bare α-Al2O3(0001), reaction H2S → SH* + H* (dissociative adsorption), 1.37 nm² cell
functional: r²SCAN+rVV10
zero-point correction to the activation barrier (from the adsorbed state): -0.06 eV
zero-point correction to the transition-state energy (relative to the separated reactants): 0.03 eV
zero-point correction to the adsorption energy before reaction: 0.09 eV
zero-point correction to the reaction energy (from the separated reactants to the product): 0.15 eV

the first transition state in the aqueous cleavage of the In-O bond of In(OH)2(H2O)-OZn(OH)(H2O)2 (a cluster model of an oxide of In, Ga, Zn or Sn, such as IGZO or ITO) by H2O2 (keeping its O-O bond), 3 further explicit waters, etchant at 1 mol/L, a path on which the metal first binds the new group; at this point: In-O forms
functional: ωB97M-V/SMD//B3LYP-D4
In-O Wiberg bond order (bond to the leaving group): 0.41
intrinsic atomic orbital charge on the central In: 1.58 e
intrinsic atomic orbital charge on the leaving O: -1.00 e
In-O Wiberg bond order (forming bond): 0.08

bare (111) facet of CuO, ligand transfer O* + Hhfac → O-H* + hfac*, which hands hfac to a top Cu atom (originally bonded to 3 O), A = 1.39 nm² per surface cell
functional: r²SCAN+rVV10
remark: not checked against measurements; a higher saddle may lie on the way; no saddle was found; r2SCAN+rVV10 distorts this crystal's cell; the barrier from the intact adsorbed state is unknown
activation barrier (from the start of the path): 0.00 eV

V [Im-3m], C_i diffusion, p(CH4) = p(H2) = 1 bar, assuming a dilute solution and no compound formation
functional: RPBE + harmonic transition-state theory on rescaled r²SCAN geometries and vibrations
remark: the same calculation in r2SCAN missed its lab check on diffusivities; run without spin, though r2SCAN would give the crystal moments; beyond the dilute limit, so only a formal value
log10 of the permeability in atoms/(m s) (100 °C): 12.0
log10 of the permeability in atoms/(m s) (400 °C): 19.0
log10 of the permeability in atoms/(m s) (800 °C): 22.6

the reaction SiClCH3* → CH3* + SiCl* on Ru/Si-terminated CsCl-type RuSi(110)
functional: RPBE//rev-vdW-DF2
remark: not checked against measurements
reaction energy (each species adsorbed separately): 0.79 eV

the gas-phase dissociative ionization e⁻ + Ga(CH2SiMe3)Cl2 → Ga(CH2SiMe3)Cl + Cl⁺ + 2 e⁻
functional: B2GP-PLYP-D3(BJ)//ωB97X-D3(BJ)
remark: not checked against measurements
thermochemical threshold energy at 0 K: 17.24 eV

AlAs [F-43m], titanium on an aluminum site at an antiphase domain boundary lying on (110), after a lateral shift from the ideal structure, charge state +1
functional: r2SCAN
distance from Ti to its nearest atom (on the site nearest the fault plane): 2.458 Å
distance from Ti to its nearest atom (far from the fault): 2.47 Å

gaseous AlF(OCH3)2
functional: HSE06-D3(BJ)//r²SCAN+rVV10
remark: only r2SCAN+rVV10 has a lab check's verdict
dimerisation energy (per dimer, negative if bound): -2.96 eV

*CH3OH → *CH3O + *H on Mo(110) predosed with fluorine to 7.1 atoms nm⁻², lateral cell area: 1.12 nm²
functional: harmonic transition-state theory on rev-vdW-DF2
remark: this method missed its lab check on clean surfaces' barriers; the barrier may be too high, as the path starts above the reactants' lowest state; the layer rearranges into a higher form than its reference, and a lower one may exist; any barrier to entering the layer is left out
log10 of the reaction probability per collision from the gas (300 °C, if the layer doesn't block it): -0.3

substitutional Cu on the Ru site in amorphous Ru50Zr50, averaged over sites
functional: r2SCAN
remark: not checked against measurements; a learned potential made the glass; sites were chosen for an easy hop of the host's atom
binding energy to a neighbouring Ru vacancy (positive if they attract): -0.14 eV
barrier to hop into a neighbouring Ru vacancy: 1.00 eV

interstitial B at the Σ3 (112)[1-10] symmetric tilt grain boundary in L12 Al3Sc, areal solute density 1/1.64 nm⁻²
functional: RPBE
remark: not checked against measurements; the cut leaves faces that lie above the crystal's plain ones
Rice-Wang change in the work of separation per solute atom (negative if embrittling) (solute left where the cleavage finds it): 0.26 eV

elementary step CHCCH* + * → CHC* + CH* on W(110)
functional: r²SCAN+rVV10//rev-vdW-DF2
remark: the same calculation in rev-vdW-DF2 missed its lab check
activation barrier from the adsorbed reactant: 0.36 eV

hydroxylated wurtzite ZnO(0001), with 5.6 bridging OH per nm², surface Zn atom (bonded to 4 O, and to O of the adsorbate; 1.1 Å below the adsorbate-free surface's top heavy atom) beside reacted acetic acid (split into C2H3O2 (on Zn) and H (on O)), coverage 0.92 per nm²
functional: r²SCAN ΔSCF on r²SCAN+rVV10 geometries
remark: the slab has an unscreened polarization field; the slab's own field lowers the top's lines by roughly 0.2 eV against the substrate's; other products may be lower
core-level Zn 2p3/2 binding-energy shift (relative to the substrate's own line): 0.24 eV
initial-state part of the Zn 2p3/2 shift (relative to the substrate's own line): -0.12 eV

amorphous InGaZnO4 generated with a cooling rate of 270 K/ps, Zn atom (neighbours O at 1.93, 2.00 and 2.04 Å; H at 1.69 Å; nearest metal Zn at 2.83 Å; 1.64 Å from the defect) at an O vacancy holding one H (charge +1; as H on metal; the missing O was bonded to 1 In, 1 Ga and 2 Zn; nearest metals Zn at 1.6 Å, In at 2.2 Å, Zn at 2.6 Å, Ga at 3.1 Å and In at 3.4 Å)
functional: LAK ΔSCF on r²SCAN geometries
remark: not checked against measurements; a learned potential made the glass; includes a lasting rearrangement of the glass; without the cell's charged background, about 0.2 eV higher per unit of positive charge
core-level Zn 2p binding-energy shift (relative to its element's mean in the defect-free film): 0.07 eV

atomic N adsorbed on TiN(111), with a full layer of NH in the places of the next N, coverage 1.08 per nm²
functional: RPA@PBEsol//r²SCAN+rVV10
remark: not checked against measurements; an idealized termination; a bond of the surface opens
adsorption energy (negative if bound): -3.06 eV

a-In–Ga–Zn–O with cation ratio In:Ga:Zn = 1:2:1, Zn atom (bonded to 4 O; 3.60 Å from the defect) at interstitial H (charge -1; as a hydroxyl; nearest metals Zn at 2.3 Å, Zn at 2.4 Å, Ga at 2.5 Å, In at 2.7 Å and In at 3.0 Å)
functional: HSE06 on r²SCAN geometries
remark: such values missed their lab check; a learned potential made the glass; metals trap two of the electrons, and in HSE06 such forms are almost never as stable as charge +1
quadrupole coupling C_Q of ⁶⁷Zn: 23.0 MHz

Ru in the symmetric tilt Σ3(111)/[1-10] GB of fcc Cu, areal solute density 1/0.66 nm⁻²
functional: RPBE
remark: the same calculation in r2SCAN missed its lab check
segregation energy from a substitutional site in bulk Cu (negative if bound) (most stable site): 0.03 eV

vitreous HfO2, reaction Hf-O + H2 → Hf-H + H-O of one molecule with one Hf-O bond, at one Hf–O–Hf linkage of 140°, 1.91 Å breaking bond selected for a low-energy final state, target Hf bonded to 6 O, leaving O to 2 Hf
functional: transition-state theory on r²SCAN+rVV10
remark: not checked against measurements; a learned potential made the glass; other bonds change too; the search is unsure in glasses with a metal; includes the molecule's move from another atom, where it may react more easily; the attacked bond doesn't fully break; no tunnelling or back reaction
log10 of the rate constant in s⁻¹ (once the molecule is beside the bond, 400 °C): 6.9
log10 of the rate constant in s⁻¹ (once the molecule is beside the bond, 900 °C): 9.4

gas-phase reaction HfEt(OMe)3 → HfEt(OMe)2 + OMe
functional: ωB97M(2)//PBE0-D3(BJ)
remark: not checked against measurements
bond dissociation enthalpy at 298 K: 516.1 kJ/mol

thermal ALD of NiSi on Ni/Si-terminated NiSi(111) from Ni(dmap)2, then SiH4, doses: 10 Pa for 2 s then 100 Pa for 10 s, with 5 s purges, dmap: 1-dimethylamino-2-propoxide
functional: a mean-field microkinetic model on optB88-vdW//rev-vdW-DF2 (worse than guessing on published processes)
remark: this model missed its lab check; the precursor already loosens a ligand as it lands; the model has no sink for the precursor's carbon, so any that stays limits growth; saturation is unsure, as dense layers rebuild the surface; no growth of NiSi, with solid SiO2 favoured; that may be false, as this functional puts deposition too far uphill
net Ni growth per cycle (100 °C): 0.00 atoms/nm²
net Si growth per cycle (100 °C): 0.00 atoms/nm²
net Ni growth per cycle (300 °C): 0.00 atoms/nm²
net Si growth per cycle (300 °C): 0.00 atoms/nm²
net Ni growth per cycle (400 °C): 0.00 atoms/nm²
net Si growth per cycle (400 °C): 0.00 atoms/nm²

a-In–Ga–Zn–O with cation ratio In:Ga:Zn = 1:3:2, Zn atom (bonded to 4 O; 3.45 Å from the defect) at interstitial H (charge -1; as a hydroxyl; nearest metals Zn at 2.5 Å, In at 2.7 Å, Ga at 2.8 Å, In at 2.8 Å and In at 3.0 Å)
functional: HSE06 on r²SCAN geometries
remark: such values missed their lab check; a learned potential made the glass; metals trap two of the electrons, and in HSE06 such forms are almost never as stable as charge +1; includes a lasting rearrangement of the glass
quadrupole coupling C_Q of ⁶⁷Zn: -31.1 MHz

La-doped wurtzite Al0.75Sc0.25N with La on 16.7% of cation sites, (0001) layer biaxially strained by 0%, one Al28Sc12La8N48 quasirandom cell, no configurational averaging
functional: PBEsol
remark: not checked against measurements
static permittivity perpendicular to c (at fixed strain): 13.44
static permittivity along c (at fixed strain): 17.01

unimolecular decomposition of gaseous Te(CF3)⁻ to CF3 and the atomic anion Te⁻
functional: ωB97M-V//ωB97X-D3(BJ)
remark: not checked against measurements
dissociation energy at 0 K: 2.91 eV

gas-phase dissociative electron attachment e⁻ + SnMeF → SnF + CH3⁻
functional: CCSD(T)//ωB97X-D3(BJ)
remark: not checked against measurements
thermochemical threshold energy at 0 K: 2.37 eV